DFT results

| compound | space group | system | functional | remark | result |
|---|---|---|---|---|---|
| Ga2SeTe2 | Cc | phosphorus at the selenium position, 1-in-6 replacement | TM | doubtful: it includes the strain energy of another functional's geometry | substitution energy 1.7 eV |
| chalcopyrite cadmium tin arsenide | - | silver at the tin position, 1-in-8 replacement | DFT (LDA) | - | substitution energy 1.9 eV |
| Pd5Au2Sb | C2/m | - | DFT (LDA) | - | density of states within about 0.4 eV of the Fermi level 0.457 states/eV per atom |
| nickel monoboride | C2/c | - | MS-PBEl | - | density of states within about 0.4 eV of the Fermi level 0.458 states/eV per atom |
| BaSrMgAs2 | Cmc21 | - | GW (G₀W₀@r²SCAN) | - | calculated smallest direct gap 1.887 eV |
| Ti6Ga2N | P4/mmm | neutral gallium vacancy defect, cell size N_atoms = 36 | DFT (r2SCAN) | - | mean outward shift of the defect site's first shell of neighbours 0.059 Å; largest shift of a host atom 0.081 Å |
| MgZr3Pt2PdAl2 | Amm2 | (010) surface, 6.2 Å film | DFT (LDA) | - | work function 3.5 eV |
| Mg4IrPtAl2 | P-6m2 | - | PET-OMat-S (machine-learned potential) | - | elastic constant C44 49.26 GPa; Poisson's ratio (Hill average) 0.279; longitudinal speed of sound in a polycrystal 4.967 km/s; transverse speed of sound in a polycrystal 2.751 km/s; elastic Debye temperature 349.0 K |
| Zr2CoNi | P21/m | - | SevenNet-0 (machine-learned potential) | - | volume 17 Å³/atom |
| ordered In0.2Ga0.8As0.2Sb0.8 | Cm | neutral arsenic-on-gallium antisite (site 4 of 4), relative to the pure elements, supercell of 30 atoms | DFT (PBEsol) | doubtful | formation energy 1.2 eV |
| Nb2Ni | I4/mcm | - | hybrid DFT (HSE06) | - | density of states within about 0.4 eV of the Fermi level 0.791 states/eV per atom |
| Heusler FeCo2Ge | Fm-3m | Zn substituting for Co, 1 in 16 | rMS-RPBEl | - | net spin moment of the cell 46.12 μB; largest spin moment on one atom 3.055 μB |